Computed values

According to rev-vdW-DF2, the reaction Ru(acac)2(CO)$_2$* → Ru(CH$_3$C(O)CHC(CH$_2$)O)(acac)(CO)$_2$* + H* on Ru(10-15) precovered with 5.9 Al per nm² (1.69 nm² cell, acac: acetylacetonate) (remark: this method missed its lab check on clean surfaces' barriers) has an energy barrier for the surface reaction from the adsorbed initial state of 0.57 eV and an apparent activation barrier, referenced to the gas-phase reactant of -3.96 eV.
At the r2SCAN+rVV10//rev-vdW-DF2 level, the reaction Ir(hfac)(CO)2* → Ir(hfac)(CO)* + CO* on Ir(111) precovered with 5.6 NH per nm² (1.61 nm² cell, hfac: hexafluoroacetylacetonate) (remark: the same calculation in rev-vdW-DF2 missed its lab check on clean surfaces' barriers; the layer rearranges into a lower form than its reference; the layer has a lower arrangement that the search missed; the barrier may be too high, as the path starts above the reactants' lowest state; counts from the reactant's rearranged layer; the top may be too high, as its layer is in a higher form than the reactant's; the search may have missed a lower arrangement of the layer) shows an energy barrier for the surface reaction from the adsorbed initial state of 0.83 eV.
According to r2SCAN+rVV10//rev-vdW-DF2, *PH$_2$ → *PH + *H over Rh(100) (remark: the same calculation in rev-vdW-DF2 missed its lab check; the saddle is mainly another motion than the bond's breaking) has an energy barrier for the surface reaction from the adsorbed initial state of 0.01 eV.